{"formula": "Si(100) (2×1) reconstructed surface with every dimer atom capped by one Cl", "case": "reaction Cl* + AsH3 → AsH2* + HCl, in-plane cell area 1.18 nm²", "xc": "ωB97M-V//r²SCAN+rVV10", "remark": "not checked against measurements; the gaseous product is hardly bound there", "reaction energy (from the separated reactants to the adsorbed products) [eV]": 0.41}
{"formula": "otherwise adsorbate-free Ge(001)-(2×1)", "case": "reaction GeH2* → Ge* + H2(g) (elimination from an adsorbed fragment; the group's H leaves with one of its own H atoms) bridging neighbouring atoms of two dimers in one row (Ge and Ge), in-plane supercell area 2.56 nm²", "xc": "HSE06-D3(BJ)//r²SCAN+rVV10", "remark": "not checked against measurements; other bonds change too; the surface rearranged as it relaxed", "reaction energy (to the separated products) [eV]": 0.49, "reaction energy (to the adsorbed products, before desorption) [eV]": 1.09}
{"formula": "reaction cyclo[C(CH2CH3)CH2CH2CHCH]* → EtCpH* + H* on Al/Ir-terminated IrAl(110)", "case": "EtCpH: 1-ethylcyclopentadiene", "xc": "r²SCAN+rVV10//rev-vdW-DF2", "remark": "not checked against measurements", "reaction energy (each species adsorbed separately) [eV]": -0.83}
{"formula": "amorphous Si30B8O72 (borosilicate glass, 4 B : 15 Si)", "case": "reaction B-O + HF → B-F + H-O of one molecule with one B-O bond, site-averaged over 3 representative bonds", "xc": "r²SCAN on r²SCAN+rVV10 geometries", "remark": "the same calculation in r2SCAN+rVV10 missed its lab check on reaction energies; the glass is a bond-switching model; at some sites the attacked bond doesn't fully break", "reaction energy (from the free gas and the empty glass, negative if favourable) [eV]": -0.18}